{"compound": "HfN (hafnium nitride)", "space_group": "No. 225", "system": "Ti at an interstitial site", "method": "PBEsol on r2SCAN geometries", "remark": "not checked against measurements", "heat of solution of Ti from bulk titanium [eV]": 9.15}
{"compound": "WSi2 (tungsten disilicide)", "space_group": "No. 139", "system": "Na-for-W substitution, chemical-potential range limited by precipitation of the pure elements or by vacancies forming spontaneously, without other compounds as competing phases", "method": "r2SCAN meta-GGA", "remark": "not checked against measurements; may not be converged with the cell's size", "solution energy of Na under W-rich conditions, relative to bulk Na [eV]": 4.34, "solution energy of Na under Si-rich conditions, relative to bulk Na [eV]": 3.41}
{"compound": "NiSi", "space_group": "Pnma", "system": "P trapped at a vacancy of Ni, P next to 5 Ni and 3 Si, one Si atom moved from its own site to a site of Ni, including the vacancy's formation, P taken from P2 gas, removed Ni referred to the pure element", "method": "r2SCAN meta-GGA", "remark": "not checked against measurements", "solution energy E_sol excluding zero-point energy [eV]": 1.94, "dissolution energy including zero-point vibrational energy [eV]": 1.97}
{"compound": "an extra Ru atom in amorphous Ru37Ta37N26", "system": "relaxed from the largest voids, mean over sites", "method": "r2SCAN meta-GGA", "remark": "not checked against measurements; a learned potential made the glass", "heat of solution relative to bulk Ru [eV]": 1.14}
{"compound": "AuAl2 (purple plague)", "space_group": "No. 225", "system": "V_Au–H complex, H neighboring 4 Al, incl. Au vacancy formation, μ_H from H2(g), μ_Au from pure Au", "method": "r2SCAN+rVV10 on rescaled r2SCAN geometries", "remark": "not checked against measurements", "solution energy E_sol excluding zero-point energy [eV]": 3.14, "dissolution energy with r2SCAN zero-point correction [eV]": 3.09}
{"compound": "ordinary-density a-SiO2 constructed with a bond-switching algorithm", "system": "one CO molecule, lowest-energy solute site in one amorphous cell, centred 3.27 Å from the nearest atom of the solute-free host, minimum solute–host separation r(C–O) = 3.09 Å", "method": "r2SCAN+rVV10", "remark": "not checked against measurements; the glass is a bond-switching model", "incorporation energy relative to the isolated gas species (negative if bound) [eV]": -0.33, "E_sol(with ZPE) − E_sol(without ZPE) [eV]": 0.02}
{"compound": "amorphous Zr2Al2O7 with one added Mo atom", "system": "charge state q = +2, electron chemical potential at midgap, average over the cells' most stable sites", "method": "DD-PBE0 on r2SCAN geometries", "remark": "not checked against measurements; a learned potential made the glass", "solution energy with a gas-phase Mo atom as reference [eV]": -4.29}
{"compound": "amorphous SiBCN network in which 8% of the atoms are hydrogen (simulation cell Si28B24N54C8H10)", "system": "one CO molecule, lowest-energy solute site in one amorphous cell, centred 2.75 Å from the nearest atom of the solute-free host, minimum solute–host separation r(C–Si) = 2.05 Å", "method": "PBE0-D3(BJ) on r2SCAN+rVV10 geometries", "remark": "not checked against measurements; the glass is a bond-switching model; bonds of the glass change; for the intact gas, which may also react with the glass; counted from a lower form of the glass", "incorporation energy relative to the isolated gas species (negative if bound) [eV]": -0.58}
{"compound": "TiAl3 (titanium trialuminide)", "space_group": "No. 139", "system": "Pt-for-Al substitution, most stable of the symmetry-inequivalent sites", "method": "RPBE on r2SCAN geometries", "remark": "not checked against measurements", "E_sol(Pt), μ_Pt = E_bulk(Pt), μ_Al = E_bulk(Al) [eV]": -0.84}
{"compound": "Ag (silver)", "space_group": "No. 225", "system": "H bound to a monovacancy, H coordinated by 5 Ag, vacancy formation energy included, H referenced to gas-phase H2", "method": "PBEsol on rescaled r2SCAN geometries", "remark": "not checked against measurements", "solution energy E_sol excluding zero-point energy [eV]": 1.19, "dissolution energy with r2SCAN zero-point correction [eV]": 1.16}
{"compound": "borophosphosilicate glass with three B and two P to 14 Si (modelled as Si28B6P4O75)", "system": "one He atom, at one cell's lowest site, centred 2.92 Å from the nearest atom of the undisturbed glass, closest contact He to O 2.94 Å", "method": "rev-vdW-DF2 on r2SCAN+rVV10 geometries", "remark": "not checked against measurements; the glass is a bond-switching model", "incorporation energy relative to the isolated gas species (negative if bound) [eV]": -0.06}
{"compound": "Ir", "space_group": "Fm-3m", "system": "interstitial N, most stable site, N next to 4 Ir, N taken from N2 gas", "method": "r2SCAN+rVV10 on rescaled r2SCAN geometries", "remark": "the same calculation in r2SCAN missed its lab check on heats of solution", "solution energy E_sol excluding zero-point energy [eV]": 2.90, "dissolution energy with r2SCAN zero-point correction [eV]": 2.96}
{"compound": "Ti2N", "space_group": "P42/mnm", "system": "Ag on N's site, rich limits set by the pure elements or spontaneous vacancies, ignoring other compounds", "method": "RPBE on r2SCAN geometries", "remark": "not checked against measurements", "solution energy of Ag under Ti-rich conditions, relative to bulk Ag [eV]": 4.79, "solution energy of Ag under N-rich conditions, relative to bulk Ag [eV]": 8.34}
{"compound": "TaSi2 (tantalum disilicide)", "space_group": "No. 180", "system": "Mo-for-Ta substitution", "method": "optB86b-vdW on r2SCAN geometries", "remark": "not checked against measurements", "E_sol(Mo), μ_Mo = E_bulk(Mo), μ_Ta = E_bulk(Ta) [eV]": 0.20}
{"compound": "low-density a-SiO2 with one extra Al atom", "system": "q = 0, average of the lowest-energy sites of the cells", "method": "DD-PBE0 on r2SCAN geometries", "remark": "not checked against measurements; the glass is a bond-switching model", "solution energy with a gas-phase Al atom as reference [eV]": -1.46}
{"compound": "WN (tungsten mononitride)", "space_group": "No. 221", "system": "F at an interstitial site, energetically most favorable site, F dislodges N and takes its place, 4 W and 1 N around F, host N moved off regular sites, for HF decomposing to dissolved F and free H2", "method": "PBEsol on rescaled r2SCAN geometries", "remark": "not checked against measurements; the lowest interstitial has a host atom off its site, which may take a high barrier to reach; in the undisturbed crystal it would dissolve less, bind to vacancies much more strongly and perhaps move faster", "solution energy E_sol excluding zero-point energy [eV]": 2.08, "dissolution energy with r2SCAN zero-point correction [eV]": 2.03}
{"compound": "a-SiOₓ (x = 1.5, Si44O66 model)", "system": "one H2 molecule, lowest-energy solute site in one amorphous cell, centred 2.94 Å from the nearest atom of the solute-free host, minimum solute–host separation r(H–O) = 2.70 Å", "method": "r2SCAN+rVV10", "remark": "not checked against measurements; the glass is a bond-switching model", "incorporation energy relative to the isolated gas species (negative if bound) [eV]": -0.15, "E_sol(with ZPE) − E_sol(without ZPE) [eV]": 0.06}
{"compound": "amorphous Si4O5N2", "system": "one H2 molecule, at one cell's lowest site, centred 2.89 Å from the nearest atom of the undisturbed glass, closest contact H to O 2.73 Å", "method": "r2SCAN+rVV10", "remark": "not checked against measurements; a learned potential made the glass", "incorporation energy relative to the isolated gas species (negative if bound) [eV]": -0.15, "E_sol(with ZPE) − E_sol(without ZPE) [eV]": 0.07}
{"compound": "TiTaN2", "space_group": "No. 141", "system": "W-for-Ta substitution, atomically ordered alloy", "method": "optB86b-vdW on r2SCAN geometries", "remark": "not checked against measurements", "E_sol(W), μ_W = E_bulk(W), μ_Ta = E_bulk(Ta) [eV]": 2.21}
{"compound": "Ti5Si3", "space_group": "P63/mcm", "system": "Ta on Ti's site, the lowest of the inequivalent sites, rich limits set by the pure elements or spontaneous vacancies, ignoring other compounds", "method": "RPBE on r2SCAN geometries", "remark": "not checked against measurements", "solution energy of Ta under Ti-rich conditions, relative to bulk Ta [eV]": 0.30, "solution energy of Ta under Si-rich conditions, relative to bulk Ta [eV]": -0.90}
{"compound": "Cu (copper)", "space_group": "No. 225", "system": "F at an interstitial site, minimum-energy position, CN = 6 (F–Cu), via dissociation of HF into dissolved F and free H2", "method": "r2SCAN meta-GGA", "remark": "not checked against measurements", "solution energy E_sol excluding zero-point energy [eV]": 3.01, "dissolution energy including zero-point vibrational energy [eV]": 2.95}
{"compound": "bridged organosilica glass (SiCOH) with 25% CH2 and 75% O bridges (simulated as Si32C16O48H32)", "system": "one Kr atom, lowest-energy solute site in one amorphous cell, centred 2.74 Å from the nearest atom of the solute-free host, minimum solute–host separation r(Kr–H) = 2.86 Å", "method": "r2SCAN on r2SCAN+rVV10 geometries", "remark": "not checked against measurements; the glass is a bond-switching model", "incorporation energy relative to the isolated gas species (negative if bound) [eV]": -0.01}
{"compound": "amorphous Ta4N5 with one added Si atom", "system": "relaxed from the largest voids, site-averaged", "method": "PBEsol on r2SCAN geometries", "remark": "not checked against measurements; a learned potential made the glass; the glass settled further at some sites", "heat of solution relative to bulk Si [eV]": 0.23}
{"compound": "MoP (molybdenum phosphide)", "space_group": "No. 187", "system": "Ru-for-P substitution, chemical-potential range limited by precipitation of the pure elements or by vacancies forming spontaneously, without other compounds as competing phases", "method": "PBEsol on r2SCAN geometries", "remark": "not checked against measurements", "solution energy of Ru under Mo-rich conditions, relative to bulk Ru [eV]": 3.22, "solution energy of Ru under P-rich conditions, relative to bulk Ru [eV]": 4.74}